DFT results

## gas-phase reaction Zr(NMe2)3(StBu) → Zr(NMe2)3(SH) + Me2C=CH2
ωB97M-V results
imaginary frequency of the transition state (absolute value): 800 cm^-1
C-H distance of the breaking bond at the TS: 1.183 Å
S-C distance of the breaking bond at the TS: 2.980 Å
S···H separation in the TS structure for the nascent bond: 2.086 Å

## gas-phase reaction InH2(NH2) → InH + NH3
PBE0-D3(BJ) results
imaginary frequency of the transition state (absolute value): 1325 cm^-1
In-H distance of the breaking bond at the TS: 1.779 Å
In-N distance of the breaking bond at the TS: 2.208 Å
N···H separation in the TS structure for the nascent bond: 1.624 Å

## gas-phase reaction Nb(CH3O)5 → Nb(CH3O)3(HCHO) + CH3OH
PBE0-D3(BJ) results
imaginary frequency of the transition state (magnitude): 1298 cm^-1
length of the breaking C-H bond in the transition state: 1.41 Å
length of the breaking Nb-O bond in the transition state: 2.217 Å
TS O···H distance (bond formation): 1.287 Å

## gas-phase reaction Cu(dmap)2 + NH3 → Cu(NH2)(dmap) + Hdmap, dmap: 1-dimethylamino-2-propoxo
PBE0-D3(BJ) results
imaginary frequency of the transition state (absolute value): 338 cm^-1
N-H distance of the breaking bond at the TS: 1.165 Å
Cu-O distance of the breaking bond at the TS: 2.549 Å
O···H separation in the TS structure for the nascent bond: 1.357 Å
Cu···N separation in the TS structure for the nascent bond: 2.002 Å

## gas-phase reaction Fe(dmap)3 + H2O → Fe(OH)(dmap)2 + Hdmap, dmap: 1-dimethylamino-2-propoxo
PBE0-D3(BJ) results
imaginary frequency of the transition state (absolute value): 760 cm^-1
O-H distance of the breaking bond at the TS: 1.181 Å
Fe-O distance of the breaking bond at the TS: 2.214 Å
O···H separation in the TS structure for the nascent bond: 1.211 Å
Fe···O separation in the TS structure for the nascent bond: 2.087 Å

## gas-phase reaction SbH2(vinyl) → SbH3 + C2H2
PBE0-D3(BJ) results
imaginary frequency of the transition state (absolute value): 846 cm^-1
C-H distance of the breaking bond at the TS: 1.312 Å
Sb-C distance of the breaking bond at the TS: 2.960 Å
Sb···H separation in the TS structure for the nascent bond: 1.982 Å

## gas-phase reaction SbH2(NEtMe) → SbH3 + MeN=CHMe
PBE0-D3(BJ) results
imaginary frequency of the transition state (absolute value): 815 cm^-1
C-H distance of the breaking bond at the TS: 2.034 Å
Sb-N distance of the breaking bond at the TS: 2.176 Å
Sb···H separation in the TS structure for the nascent bond: 2.108 Å

## the gas-phase reaction SiH3(NHEt) → SiH2 + EtNH2
PBE0-D3(BJ) results
imaginary frequency of the transition state (absolute value): 1560 cm^-1
Si-H distance of the breaking bond at the TS: 1.620 Å
Si-N distance of the breaking bond at the TS: 1.867 Å
N···H separation in the TS structure for the nascent bond: 1.377 Å

## the gas-phase reaction Hf(nPr)4 → HfH(nPr)3 + propene
PBE0-D3(BJ) results
imaginary frequency of the transition state (absolute value): 82 cm^-1
C-H distance of the breaking bond at the TS: 2.073 Å
Hf-C distance of the breaking bond at the TS: 2.550 Å
Hf···H separation in the TS structure for the nascent bond: 1.870 Å

## gas-phase reaction SiMe3(NHMe) → SiHMe3 + HN=CH2
PBE0-D3(BJ) results
imaginary frequency of the transition state (absolute value): 622 cm^-1
C-H distance of the breaking bond at the TS: 1.430 Å
Si-N distance of the breaking bond at the TS: 2.220 Å
Si···H separation in the TS structure for the nascent bond: 1.637 Å

## the gas-phase reaction Cr(iPr-amd)3 + H2O → Cr(OH)(iPr-amd)2 + HiPr-amd, iPr-amd: N,N'-diisopropylacetamidinato
PBE0-D3(BJ) results
imaginary frequency of the transition state (absolute value): 139 cm^-1
O-H distance of the breaking bond at the TS: 1.001 Å
Cr-N distance of the breaking bond at the TS: 2.758 Å
N···H separation in the TS structure for the nascent bond: 1.645 Å
Cr···O separation in the TS structure for the nascent bond: 2.678 Å

## gas-phase reaction Hf(NHtBu)(OMe)3 → Hf(NH2)(OMe)3 + Me2C=CH2
PBE0-D3(BJ) results
imaginary frequency of the transition state (absolute value): 846 cm^-1
C-H distance of the breaking bond at the TS: 1.757 Å
N-C distance of the breaking bond at the TS: 1.586 Å
N···H separation in the TS structure for the nascent bond: 1.121 Å

## gas-phase reaction TiBr4 + SiH4 → TiHBr3 + SiH3Br
PBE0-D3(BJ) results
imaginary frequency of the transition state (absolute value): 159 cm^-1
Si-H distance of the breaking bond at the TS: 1.679 Å
Ti-Br distance of the breaking bond at the TS: 2.538 Å
Ti···H separation in the TS structure for the nascent bond: 1.779 Å
Br···Si separation in the TS structure for the nascent bond: 2.494 Å

## gas-phase reaction WCp2H2 + HF → WCp2HF + H2
PBE0-D3(BJ) results
imaginary frequency of the transition state (absolute value): 837 cm^-1
F-H distance of the breaking bond at the TS: 1.483 Å
W-H distance of the breaking bond at the TS: 2.232 Å
interatomic distance of the forming hydrogen-hydrogen bond in the transition structure: 0.827 Å
W···F separation in the TS structure for the nascent bond: 2.502 Å

## the gas-phase reaction SiH3(NHiPr) → SiH2 + iPrNH2
PBE0-D3(BJ) results
imaginary frequency of the transition state (absolute value): 1557 cm^-1
Si-H distance of the breaking bond at the TS: 1.621 Å
Si-N distance of the breaking bond at the TS: 1.863 Å
N···H separation in the TS structure for the nascent bond: 1.377 Å

## gas-phase reaction SiH2(NEt2)2 + NH3 → SiH(NH2)(NEt2)2 + H2
PBE0-D3(BJ) results
imaginary frequency of the transition state (absolute value): 1340 cm^-1
N-H distance of the breaking bond at the TS: 1.264 Å
Si-H distance of the breaking bond at the TS: 1.860 Å
interatomic distance of the forming hydrogen-hydrogen bond in the transition structure: 1.066 Å
Si···N separation in the TS structure for the nascent bond: 1.878 Å

## gas-phase reaction Zn(vinyl)Cl → ZnHCl + C2H2
PBE0-D3(BJ) results
imaginary frequency of the transition state (absolute value): 791 cm^-1
C-H distance of the breaking bond at the TS: 1.794 Å
Zn-C distance of the breaking bond at the TS: 2.053 Å
Zn···H separation in the TS structure for the nascent bond: 1.613 Å

## gas-phase reaction GeH3(SiH3) → GeH2 + SiH4
PBE0-D3(BJ) results
imaginary frequency of the transition state (absolute value): 406 cm^-1
Ge-H distance of the breaking bond at the TS: 1.719 Å
Ge-Si distance of the breaking bond at the TS: 2.422 Å
Si···H separation in the TS structure for the nascent bond: 1.779 Å

## gas-phase reaction SnH3(NHMe) → SnH2 + MeNH2
PBE0-D3(BJ) results
imaginary frequency of the transition state (absolute value): 1378 cm^-1
Sn-H distance of the breaking bond at the TS: 1.772 Å
Sn-N distance of the breaking bond at the TS: 2.167 Å
N···H separation in the TS structure for the nascent bond: 1.612 Å

## gas-phase reaction AlMe2(tBu) → AlHMe2 + Me2C=CH2
PBE0-D3(BJ) results
imaginary frequency of the transition state (absolute value): 756 cm^-1
C-H distance of the breaking bond at the TS: 1.664 Å
Al-C distance of the breaking bond at the TS: 2.156 Å
Al···H separation in the TS structure for the nascent bond: 1.678 Å

## gas-phase reaction BEtCl2 → BHCl2 + C2H4
PBE0-D3(BJ) results
imaginary frequency of the transition state (absolute value): 344 cm^-1
C-H distance of the breaking bond at the TS: 1.833 Å
B-C distance of the breaking bond at the TS: 1.815 Å
B···H separation in the TS structure for the nascent bond: 1.223 Å

## the gas-phase reaction Ta(OEt)5 → Ta(OH)(OEt)4 + C2H4
PBE0-D3(BJ) results
imaginary frequency of the transition state (absolute value): 1605 cm^-1
C-H distance of the breaking bond at the TS: 1.289 Å
O-C distance of the breaking bond at the TS: 2.067 Å
O···H separation in the TS structure for the nascent bond: 1.412 Å

## gas-phase reaction MoCl4(thf)2 + H2 → MoHCl3(thf)2 + HCl, thf: tetrahydrofuran
PBE0-D3(BJ) results
imaginary frequency of the transition state (absolute value): 116 cm^-1
TS H-H distance (bond cleaved): 1.164 Å
Mo-Cl distance of the breaking bond at the TS: 3.061 Å
Cl···H separation in the TS structure for the nascent bond: 1.401 Å
Mo···H separation in the TS structure for the nascent bond: 1.732 Å

## gas-phase reaction SiH3(NH2) → SiH2 + NH3
PBE0-D3(BJ) results
imaginary frequency of the transition state (absolute value): 1600 cm^-1
Si-H distance of the breaking bond at the TS: 1.619 Å
Si-N distance of the breaking bond at the TS: 1.887 Å
N···H separation in the TS structure for the nascent bond: 1.362 Å